{"compound": "Mo8Al3B", "space_group": "P422, #89", "method": "HSE06", "K0 [GPa]": 229}
{"compound": "KLiBe2P2", "space_group": "P-3m1, #164", "method": "PBEsol", "K0 [GPa]": 50}
{"compound": "NiCu4Sn", "space_group": "F-43m", "method": "PBEsol", "K0 [GPa]": 146}
{"compound": "CdSnAsSb", "space_group": "I212121, #24", "method": "PET-MAD-S 1.6 (machine-learned potential)", "K0 [GPa]": 47}
{"compound": "CsIrS2", "space_group": "R-3m", "method": "SOGGA", "K0 [GPa]": 81}
{"compound": "TaRh2Al3", "space_group": "P4/mmm, #123", "method": "PET-MAD-S 1.6 (machine-learned potential)", "K0 [GPa]": 170}
{"compound": "CaZnPN", "space_group": "P4/nmm, #129", "method": "MACE-MPA-0 (machine-learned potential)", "K0 [GPa]": 78}
{"compound": "MgZnSi", "space_group": "P-62m, #189", "method": "HSE06", "K0 [GPa]": 70}